| Formula | Symmetry | System | Method | Shortest C–Ga bond length at the defect [Å] |
|---|---|---|---|---|
| β-Ga2O3 | No. 12 | Ti–C defect pair (Ti_Ga–C_O), net charge -1, O and Ga sites with coordination numbers 4 and 6 respectively, defect symmetry C1 | HSE06 at r2SCAN's lattice | 1.880 |